Calculated properties

the aqueous oxidation of the Si-Si bond of SiF3-Si(SiH3)2GeH3 (a cluster model of SiGe) by HO2⁻, 3 further explicit waters, etchant at 1 mol/L, multistep oxidation
functional: ωB97M-V/C-PCM//B3LYP-D4
remark: this method missed its lab check; no saddle was found, so a constrained structure stands in for it
Gibbs energy of activation Δ‡G for TS1 measured from the isolated reactants (formation of the Si-O bond, 25 °C): 23.4 kJ mol⁻¹

the aqueous cleavage of the Ge-O bond of Ge(GeH3)3-OGeH3 (a cluster model of germanium's native oxide) by HF2⁻, 3 further explicit waters, etchant at 1 mol/L, associative path
functional: ωB97M-V/C-PCM//B3LYP-D4
remark: this method missed its lab check; no saddle was found, so a constrained structure stands in for it
Gibbs energy of activation Δ‡G for TS1 measured from the isolated reactants (formation of the Ge-F bond, 25 °C): 77.6 kJ mol⁻¹

H₂O₂-mediated oxidation of the silicon model compound SiH(SiH₃)₂–H at the Si–H bond in aqueous solution, 4 extra explicit H2O, [etchant] = 1 M, multistep oxidation pathway
functional: ωB97M-V/SMD//B3LYP-D4
remark: this method missed its lab check; in ωB97M-V/SMD it lies below a neighboring minimum, so is no barrier from that side
G_rel of the 1st TS (Si–O formation with 2-fold H transfer, 25 °C, separated reactants as reference): 96.1 kJ mol⁻¹

the aqueous cleavage of the Si-N bond of SiF2-NH in the ring SiF2NH(SiH2NH) (a cluster model of silicon nitride) by HF2⁻, 3 further explicit waters, etchant at 1 mol/L, associative path
functional: LC-ωPBE-D3(BJ)/SMD//B3LYP-D4
remark: this method missed its lab check; in ωB97M-V/SMD it lies below a neighboring minimum, so is no barrier from that side
Gibbs energy of activation Δ‡G for TS1 measured from the isolated reactants (formation of the Si-F bond, 25 °C): 32.5 kJ mol⁻¹

Si-Si bond cleavage in Si(SiH₃)₂(OH)-SiH₃ (a cluster model of silicon) by NH₃ in aqueous solution, associative attack at 1 molar etchant, with 3 more water molecules included explicitly
functional: ωB97M-V/SMD//B3LYP-D4
remark: this method missed its lab check; no saddle was found, so a constrained structure stands in for it
Gibbs energy of activation Δ‡G for TS1 measured from the isolated reactants (formation of the Si-N bond, 25 °C): 57.1 kJ mol⁻¹
ΔG‡ of TS2 (Si–Si scission, 25 °C) measured from the separated reactants: 117.1 kJ mol⁻¹

the aqueous cleavage of the Hf-N bond of Hf(OH)3-NHHf(OH)3 (a cluster model of the oxidised surface of a nitride of Hf) by H2O2 (keeping its O-O bond), 3 further explicit waters, etchant at 1 mol/L, a path on which the metal first binds the new group
functional: PBE0-D3(BJ)/SMD//B3LYP-D4
remark: this method missed its lab check; includes the metal's uptake of water; the metal may hold too few waters; forms with a further bridge, which can be much lower, were left out
Gibbs energy of activation Δ‡G for TS1 measured from the isolated reactants (formation of the Hf-O bond, 25 °C): -117.9 kJ mol⁻¹
relative Gibbs energy of IM3 (bond unbroken, new non-aqua ligand on the metal center, separated reactants = 0, 25 °C): -158.5 kJ mol⁻¹
ΔG‡ of TS4 (Hf–N bond scission) measured from the separated reactants at 25 °C: -95.2 kJ mol⁻¹

Ge-Sn bond oxidation in an aqueous medium with H₂O₂ as the oxidizing agent (GeSn represented by a GeF₃-SnH₃ cluster), 3 extra explicit H2O, [etchant] = 1 M, multistep oxidation pathway
functional: ωB97M-V/SMD//B3LYP-D4
remark: this method missed its lab check; no saddle was found, so a constrained structure stands in for it
Gibbs energy of activation Δ‡G for TS1 measured from the isolated reactants (formation of the Ge-O bond, 25 °C): 33.4 kJ mol⁻¹

aqueous In(OH)₂(H₂O)-AsH₂ + HF reaction (In–As cleavage, InAs cluster model), with 4 extra explicit water molecules and 1 M etchant, route where the new group first attaches to the metal
functional: PBE0-D3(BJ)/SMD//B3LYP-D4
remark: this method missed its lab check; no saddle was found, so a constrained structure stands in for it; includes the metal's uptake of water; the metal may hold too few waters
Gibbs energy of activation Δ‡G for TS1 measured from the isolated reactants (formation of the In-F bond, 25 °C): 10.6 kJ mol⁻¹

Si-Si oxidation in Si(SiH₃)₂F-SiH₃ (Si cluster model) by aqueous H₂O₂ + NH₃, microsolvated by 3 additional waters, 1 M etchant with its components preassociated, oxidation via a stepwise route
functional: PBE0-D3(BJ)/SMD//B3LYP-D4
remark: this method missed its lab check; in ωB97M-V/SMD it lies below a neighboring minimum, so is no barrier from that side
free energy of TS1 (Si–O formation with H transfer) relative to the isolated reactants at 25 °C: 27.9 kJ mol⁻¹

the aqueous cleavage of the Sn-O bond of Sn(OH)3-OGa(OH)2(H2O) (a cluster model of an oxide of In, Ga, Zn or Sn, such as IGZO or ITO) by HCl, 3 further explicit waters, etchant at 1 mol/L, its parts already together, a path on which the metal first binds the new group
functional: r²SCAN-D4/SMD//B3LYP-D4
remark: this method missed its lab check; includes the metal's uptake of water; the metal may hold too few waters; forms with a further bridge, which can be much lower, were left out
Gibbs energy of activation Δ‡G for TS1 measured from the isolated reactants (formation of the Sn-Cl bond, 25 °C): -57.5 kJ mol⁻¹
free energy at 25 °C of the intermediate with the bond unbroken and a new non-aqua ligand on the metal centre, relative to the isolated reactants: -120.6 kJ mol⁻¹
G(TS2) − G(separated reactants) for the Sn–O bond-breaking step at 25 °C: -69.6 kJ mol⁻¹
ΔG(separated reactants → product complex) at 25 °C: -101.6 kJ mol⁻¹

GeH(SiH₃)(OH)-SiH₃ + NH₄⁺/F⁻ (aqueous Ge–Si cleavage, SiGe cluster model), 3 extra explicit H2O, [preassociated etchant] = 1 M, direct route, no adduct
functional: LC-ωPBE-D3(BJ)/SMD//B3LYP-D4
remark: this method missed its lab check; no saddle was found, so a constrained structure stands in for it
free energy ΔG at 25 °C of the first activated complex, in which Ge-F forms as Ge-Si breaks, taking the separated reactants as zero: 151.1 kJ mol⁻¹

the aqueous cleavage of the Si-N bond of SiF3-NHSi(CH3)3 (a cluster model of SiCN) by HF with H3O⁺, 3 further explicit waters, etchant at 1 mol/L, its parts already together, associative path
functional: ωB97M-V/SMD//B3LYP-D4
remark: this method missed its lab check; no saddle was found, so a constrained structure stands in for it
free energy of TS1 (Si–F formation with H transfer) relative to the isolated reactants at 25 °C: 41.9 kJ mol⁻¹

hydrolysis of Si(CH₃)(NH₂)₂–NHSiH₃ (a cluster mimicking SiCN) at the Si–N bond promoted by NH₃(aq), associative attack at 1 molar etchant, with 3 more water molecules included explicitly
functional: ωB97M-V/SMD//B3LYP-D4
remark: this method missed its lab check; in ωB97M-V/SMD it lies below a neighboring minimum, so is no barrier from that side
free energy of TS1 (Si–O formation with H transfer) relative to the isolated reactants at 25 °C: 78.6 kJ mol⁻¹
ΔG of TS2 vs. separated reactants (H transfer, 25 °C): 80.4 kJ mol⁻¹
Gibbs free energy change at 25 °C from the isolated reactants to the third transition state (transfer of hydrogen): 45.2 kJ mol⁻¹
fourth transition-state free energy with respect to infinitely separated reactants (hydrogen transfer, 25 °C): 40.3 kJ mol⁻¹
free-energy difference at 25 °C (fifth transition state, with Si–N cleavage, minus separated reactants): 23.9 kJ mol⁻¹

aqueous SiH₂(GeH₃)-OH + F⁻ reaction (Si–O cleavage, SiGe cluster model), associative attack at 1 molar etchant, with 3 more water molecules included explicitly
functional: DLPNO-CCSD(T)/CBS//B3LYP-D4 plus ωB97M-V/SMD solvation
remark: this method missed its lab check; no saddle was found, so a constrained structure stands in for it
Gibbs energy of activation Δ‡G for TS1 measured from the isolated reactants (formation of the Si-F bond, 25 °C): 53.1 kJ mol⁻¹
free energy of the second transition state (Si–O bond breaking and hydrogen transfer) with respect to the isolated reactants at 25 °C: 84.7 kJ mol⁻¹

the aqueous cleavage of the Si-O bond of Si(C(CH3)3)(OH)2-OSiH3 (a cluster model of a low-k film or a silane's monolayer) by water, 3 further explicit waters, in pure water, associative path
functional: PBE0-D3(BJ)/SMD//B3LYP-D4
remark: this method missed its lab check; in ωB97M-V/SMD it lies below a neighboring minimum, so is no barrier from that side
G_rel of the 1st TS (Si–O formation with 2-fold H transfer, 25 °C, separated reactants as reference): 109.2 kJ mol⁻¹
free energy of the second transition state (Si–O bond breaking and hydrogen transfer) with respect to the isolated reactants at 25 °C: 112.5 kJ mol⁻¹

water-phase oxidation of Si-Si in the silicon model cluster SiH₂(OH)-SiH₃ by H₂O₂ with the F⁻ anion, microsolvated by 3 additional waters, 1 M etchant with its components preassociated, oxidation via a stepwise route
functional: r²SCAN-D4/SMD//B3LYP-D4
remark: this method missed its lab check; the vibrations don't confirm a saddle
free energy of TS1 (Si–O formation with H transfer) relative to the isolated reactants at 25 °C: 51.6 kJ mol⁻¹